DFT results

Task: estimate the PBEsol+D3(BJ) result for a (1 0 0)-oriented Cd3Zn2Se2Te3 surface (Imm2) (4.3 Å film).
Answer: electron affinity 3.68 eV

Q: What does r²SCAN give for the neutral silver vacancy (next to 6 Ag and 8 Ca) in Ca4Ag3Ge (R-3m) (32-atom cell)?
A: The average outward breathing displacement of the defect's nearest neighbours is 0.012 Å and the maximum atomic displacement in the host lattice is 0.053 Å.

Q: What does MGGAC give for a (10-10) thin film of Mg3La3PdIn2 (about 13 Å thick (on the ordered crystal's own axes), with Sn for the outermost In)?
A: The electron work function is 3.02 eV.

Task: estimate the rev-vdW-DF2 result for a neutral interstitial carbon atom in Cu7Zn (Fm-3m) (32-atom cell, Cu-rich) (remark: doubtful: it includes the strain energy of another functional's geometry).
Answer: defect formation enthalpy ΔHf 2.82 eV

Task: estimate the HSE06 result for a neutral Mg interstitial in Mg2Cd2Zn3S7 (P1) (28-atom cell).
Answer: maximum atomic displacement in the host lattice 1.876 Å

Task: estimate the MACE-MPA-0 (machine-learned potential) result for a (1 0 0)-oriented Zr2PtNi2 surface (P4/mbm) (6.9 Å film).
Answer: surface energy γ 1.85 J/m²

Task: estimate the PBEsol result for LaGa4Al (Cmcm).
Answer: ΔEf -0.37 eV per atom

Task: estimate the PET-OMAD-S (machine-learned potential) result for tin substituting for germanium in Rh3Ge2 (P-3m1) (1 in 12).
Answer: substitution energy E_sub 0.73 eV